When NaMgGaP2 (P3m1) is calculated with HSEsol, the magnetic moment is 0.00 μB per atom.

We ran DFT (r2SCAN) on Hf5Ni12 (I-4m2) and found that its magnetic moment is 0.00 μB per atom.

When Cr2NbWO8 (Cm) is calculated with DFT (r2SCAN), the magnetic moment is 0.00 μB per atom.

We ran DFT (PBE) on LiAlSiO4 (Pc) and found that its magnetic moment is 0.00 μB per atom.

We ran DFT (PBE) on Cr4BeB4 (Immm) and found that its magnetic moment is 0.00 μB per atom.

When Ti3CoBe2Al3 (P-62m) is calculated with DFT (r2SCAN), the magnetic moment is 0.00 μB per atom.

We ran r2SCAN+U on Fe2OCl2 (Fddd) and found that its magnetic moment is 0.00 μB per atom.

We ran DFT (r2SCAN) on Na2FeP (P4/nmm) and found that its magnetic moment is 0.00 μB per atom.

When Li2SiO3 (Cmc21) is calculated with r2SCAN0, the magnetic moment is 0.00 μB per atom.

When LiMnSe2 (P3m1) is calculated with DFT (r2SCAN), the magnetic moment is 1.00 μB per atom.

When Ag2MnSnSe4 (Pmn2_1) is calculated with r2SCAN+rVV10, the magnetic moment is 0.00 μB per atom.

We ran DFT (r2SCAN) on CeNi5Sb3 (Cmcm) (remark: the magnetic order is undecided) and found that its magnetic moment is 0.15 μB per atom.

We ran DFT (r2SCAN) on cubic Laves phase GdIr2 and found that its magnetic moment is 2.35 μB per atom. Measurements on GdIr2 (Fd-3m) find a saturation moment per atom of 2.3 μB (MgCu2 type, 0 K).

We ran r2SCAN+D4 on Al(OH)3 (P1) and found that its magnetic moment is 0.00 μB per atom.

When Na3Fe2O3(PO4) (P1) is calculated with DFT (PBE), the magnetic moment is 0.00 μB per atom.

When CaPtPb (P4/nmm) is calculated with DFT (r2SCAN), the magnetic moment is 0.00 μB per atom.